DFT results

An O atom (bonded to 2 In and 1 Ga; 3.68 Å from the defect) at an O vacancy (charge +2; the missing O was bonded to 3 In and 1 Zn; nearest metals In at 2.4 Å, In at 2.6 Å, Zn at 2.8 Å, In at 3.2 Å and Zn at 3.3 Å) in amorphous InGaZnO4 of low density (5.24 g/cm³) was studied in HSE06 on r²SCAN geometries (remark: such values missed their lab check; a learned potential made the glass; includes a lasting rearrangement of the glass), where its C_Q(¹⁷O) equals 5.39 MHz.